[r2SCAN+rVV10] hexagonal BI3 (P63/m): isochoric specific heat at 298 K = 0.224 J/(g K)
[r²SCAN] tetragonal Ti3Ni4Bi2Sb2 (I-42m): isochoric specific heat at 298 K = 0.245 J/(g K)